monoclinic MnBa2H7 (space group #8) by DFT-PBEsol → hole mass (harmonic mean over directions) 5.266 m_e, shear modulus (Hill average) 11.54 GPa, Young's modulus (Hill average) 31.62 GPa, Poisson's ratio (Hill average) 0.370, longitudinal speed of sound in a polycrystal 3.570 km/s
CrGaV2O8 (space group C2/m) by WC (remark: doubtful) → hole mass (harmonic mean over directions) 3.889 m_e
trigonal In3Sc2YN6 (space group #164) by rMS-RPBEl → hole mass (harmonic mean over directions) 0.435 m_e
monoclinic CdI2Cl (space group #5) by DFT-r2SCAN (remark: doubtful: it relaxed to a cell whose proportions differ from the given one's by over 8%) → hole mass (harmonic mean over directions) 1.085 m_e, highest zone-centre vibration of the computed cell 238.7 cm⁻¹
tetragonal Al2GaP2Sb (space group #119) by SCAN → hole mass (harmonic mean over directions) 0.243 m_e
monoclinic Ga2ZnCu2Se5 (space group #8) by DFT-r2SCAN (remark: doubtful: the gap is so narrow that the bands may be inverted) → hole mass (harmonic mean over directions) 0.557 m_e
tetragonal Hf2SrPb2O7 (space group #139) by HLE16 → hole mass (harmonic mean over directions) 1.373 m_e
orthorhombic SnGe8Si3 (space group #25) by r2SCAN+SOC (remark: doubtful: the gap is so narrow that the bands may be inverted) → hole mass (harmonic mean over directions) 0.091 m_e
tetragonal Al2CaSe4 (space group #121) by DFT-PBEsol → hole mass (harmonic mean over directions) 1.163 m_e, elastic constant C11 46.16 GPa, elastic constant C12 44.93 GPa, elastic constant C13 20.60 GPa, elastic constant C33 44.94 GPa
LuSbO4 (space group C2/m) by DFT-r2SCAN (remark: doubtful) → hole mass (harmonic mean over directions) 5.958 m_e
In4Al3P4Sb3 (space group R3m) by AK13 → hole mass (harmonic mean over directions) 0.288 m_e
tetragonal potassium gallium disulfide (KGaS2) (space group #140) by DFT-r2SCAN → hole mass (harmonic mean over directions) 0.947 m_e
tetragonal InAg2BS4 (space group #82) by PBEsol+D3 → hole mass (harmonic mean over directions) 0.724 m_e
Rb2Li2SiO4 (space group C2/m) by optB88-vdW → hole mass (harmonic mean over directions) 2.078 m_e
orthorhombic KNaRb2H4 (space group #65) by BEEF-vdW (remark: doubtful) → hole mass (harmonic mean over directions) 2.230 m_e
tetragonal ordered In0.2Ga0.8N (space group #82) by DFT-r2SCAN → hole mass (harmonic mean over directions) 0.327 m_e
Ba2Ga2Al2Se7S (space group Cm) by rev-vdW-DF2 (remark: doubtful) → hole mass (harmonic mean over directions) 0.637 m_e
orthorhombic ZrAl2O5 (space group #63) by DFT-PBEsol → hole mass (harmonic mean over directions) 1.132 m_e, shear modulus (Hill average) 78.29 GPa, Young's modulus (Hill average) 203.2 GPa, Poisson's ratio (Hill average) 0.298, longitudinal speed of sound in a polycrystal 8.047 km/s
tetragonal In2AgAsS2 (space group #119) by rMGGAC → hole mass (harmonic mean over directions) 0.338 m_e
monoclinic SnSeS4 (space group #10) by r2SCAN+rVV10+SOC (remark: doubtful) → hole mass (harmonic mean over directions) 0.638 m_e
rhombohedral NaGeP (space group #160) by DFT-PBEsol → hole mass (harmonic mean over directions) 0.438 m_e, shear modulus (Hill average) 27.74 GPa, Young's modulus (Hill average) 68.48 GPa, elastic constant C11 111.1 GPa, elastic constant C12 23.46 GPa
tetragonal CuNa2RbSe2 (space group #107) by DFT-PBEsol (remark: doubtful) → hole mass (harmonic mean over directions) 1.277 m_e
rhombohedral LuRb3Br6 (space group #148) by DFT-PBEsol (remark: doubtful) → hole mass (harmonic mean over directions) 1.190 m_e
tetragonal Ga5P2AsSb2 (space group #119) by DFT-r2SCAN → hole mass (harmonic mean over directions) 0.130 m_e
rhombohedral In2ScYN4 (space group #166) by DFT-r2SCAN → hole mass (harmonic mean over directions) 0.625 m_e
monoclinic Zn2CdMgTe3Se (space group #8) by DFT-r2SCAN → hole mass (harmonic mean over directions) 0.316 m_e, highest zone-centre vibration of the computed cell 282.4 cm⁻¹, energy of mixing from MgCdZn2Te4 and MgCdZn2Se4 in the I-42m structure 9.918 meV/atom
trigonal Al3InP3Sb (space group #156) by rVV10 (remark: doubtful: the gap is so narrow that the bands may be inverted) → hole mass (harmonic mean over directions) 0.246 m_e
tetragonal SnZn3S4 (space group #121) by DFT-r2SCAN → hole mass (harmonic mean over directions) 0.787 m_e
Cu6SnWSe4S4 (space group Imm2) by DFT-r2SCAN → hole mass (harmonic mean over directions) 0.378 m_e, highest zone-centre vibration of the computed cell 426.7 cm⁻¹, energy of mixing from Cu6SnWSe8 and Cu6SnWS8 in the F-43m structure 2.323 meV/atom
tetragonal ZrLaNaO4 (space group #129) by DFT-PBEsol (remark: doubtful) → hole mass (harmonic mean over directions) 5.172 m_e
monoclinic Bi2ScS4Br (space group #12) by DFT-PBEsol (remark: doubtful: it relaxed to a cell whose proportions differ from the given one's by over 8%) → hole mass (harmonic mean over directions) 0.863 m_e, shear modulus (Hill average) 27.25 GPa, Young's modulus (Hill average) 67.82 GPa, Poisson's ratio (Hill average) 0.244, longitudinal speed of sound in a polycrystal 3.648 km/s
tetragonal Ga2InSc2N5 (space group #107) by DFT-r2SCAN → hole mass (harmonic mean over directions) 0.638 m_e